DFT results

monoclinic ordered LaAl0.25Ga0.75 (Cm), +2% equibiaxial strain in (001), other strain components zero by PBEsol → theoretical energy band gap 0.00 eV
monoclinic BiAsSe (C2/m), at p = 1.5 GPa by rVV10 → theoretical energy band gap 0.00 eV
cubic FeCo2Pb (Fm-3m), in the FeCo2Ge lattice by PBEsol → theoretical energy band gap 0.00 eV
SiGeO4 (I-4), 1 + 1 superlattice by DD-RSH-CAM → theoretical energy band gap 9.86 eV